DFT results

the aqueous oxidation of the Si-Ge bond of SiH3-GeH3 (a cluster model of SiGe) by peracetic acid (3 further explicit waters, etchant at 1 mol/L, one-step oxidation) was studied in ωB97M-V/SMD//B3LYP-D4 (remark: this method missed its lab check; ωB97M-V's barriers for Ge and SiGe are far above those from measured etch rates), where its ΔE‡_elec(gas) contribution to ΔG‡ (25 °C) equals 103.1 kJ/mol, its solvation part of ΔG_act (continuum model, T = 25 °C) equals -36.6 kJ/mol, its ZPE correction to the activation free energy at 25 °C equals 0.5 kJ/mol, its ΔH‡_thermal (25 °C, excl. ZPE) equals 0.4 kJ/mol and its entropy correction (-TΔS) to the Gibbs activation energy at 25 °C equals 47.5 kJ/mol.
Coᵢ in GaAl₇N₈ in #8 (ordered alloy, under the most favorable growth conditions for the defect, Δμ_Co = -0.12 eV relative to the elemental phase) was studied in r2SCAN with HSE06 band edges (remark: a lower state may be missing; an unsure finite-size correction; not checked against measurements), where its defect formation energy at the valence band maximum (q = +3) equals 0.25 eV.
Within rev-vdW-DF2 with HSE06 band edges, Pt_Zr in ferroelectric orthorhombic ZrO₂ (μi = μi(pure element) for every species) (remark: not checked against measurements) is found to have a formation energy (EF = Eg/2) of 10.12 eV and a defect charge state q (EF at midgap) of 0.00 e.
Within ωB97M-V//PBE0-D3(BJ), the gas-phase reaction LaCl2(OEt) → LaCl2 + OEt (remark: not checked against measurements) is found to have a bond dissociation enthalpy at 298 K of 492.8 kJ/mol, a reaction free energy at 298 K and 1 bar of 443 kJ/mol, a reaction free energy at 500 K and 1 bar of 407 kJ/mol and a reaction free energy at 700 K and 1 bar of 370 kJ/mol.
the reaction CHCCHCHC* → CCHCHC* + CH* on Mo/Si-terminated tetragonal MoSi2(110) was studied in rev-vdW-DF2 (remark: this method missed its lab check), where its Ea from the adsorbed reactant equals 1.33 eV.
benzene adsorbed on α-cristobalite SiO2(101) with 2.4 OSiMe3 and 2.4 OH per nm² (non-dissociative adsorption, θ = 0.61 nm⁻²) was studied in r2SCAN+rVV10 (remark: one of several forms of this termination), where its distortion energy of the surface on adsorption equals 0.03 eV, its molecular deformation energy on adsorption equals 0.00 eV, its interaction energy of adsorbate and substrate frozen in their adsorbed geometries equals -0.52 eV and its nonlocal dispersion contribution to the adsorption energy equals -0.34 eV.
An O atom (bonded to 3 In and 1 Zn; 3.67 Å from the defect) at an O vacancy holding one H (charge -1; as H on metal; the missing O was bonded to 3 In and 1 Zn; nearest metals In at 1.7 Å, In at 2.1 Å, In at 2.5 Å, In at 2.7 Å and Zn at 3.7 Å) in amorphous In-Ga-Zn oxide (In:Ga:Zn = 3:1:2) was studied in r²SCAN (remark: not checked against measurements; a learned potential made the glass; it may ionize in a larger cell; metals trap two of the electrons, and in HSE06 such forms are almost never as stable as charge +1; without the cell's charged background, about 0.2 eV higher per unit of positive charge; with the core hole its sign may differ), where its initial-state contribution to the O 1s binding energy shift from the average over O atoms in the defect-free film equals -0.41 eV and its initial-state O 1s core-level shift (CLS) from the same atom's binding energy in the pristine structure equals 0.05 eV.
A Zn atom (bonded to 4 O at 1.90 to 2.14 Å) in amorphous In-Ga-Zn-O (In:Ga:Zn = 3:1:1) (quenched structure 4, no defects) was studied in r2SCAN with semicore states (remark: such values missed their lab check; a learned potential made the glass), where its ⁶⁷Zn quadrupolar coupling constant C_Q equals 26.5 MHz.